Within r2SCAN+rVV10, a slab model of the orthorhombic Pca21 HfO2 (101) surface (free-standing, 8 cation layers) (polar axis c, with 1 × (3 O replaced by 2 N) on each face per 36 Å² cell, faces named by its polarization as cut) (remark: not checked against measurements; the film left that phase as it relaxed, and what it became depends on the search) is found to have an excess energy per surface area (mean of both faces, relative to the crystal and free NH3 and H2O at 0 K) of 4.156 J/m², an energy relative to the bulk monoclinic (P21/c) phase and free NH3 and H2O at 0 K of 1224.8 meV per cation, an energy change from the bare film (per 3 O replaced by 2 N, taking up NH3 and giving off H2O, negative if favorable) of 4.057 eV and a vacuum level at the polarization's positive face minus that at its negative face of 0.01 eV.

Within LDA on r2SCAN+rVV10 geometries, a free-standing (-101) film of 3 cation layers cut from monoclinic (P21/c) Hf0.5Zr0.5O2 (Hf and Zr in alternate planes, bare) (remark: not checked against measurements; the film left that phase as it relaxed, and what it became depends on the search) is found to have an excess energy per surface area (mean of both faces, relative to the crystal) of 1.447 J/m², an energy relative to the bulk monoclinic (P21/c) phase of 1055.0 meV per cation and a magnitude of the difference between its faces' vacuum levels of 0.00 eV.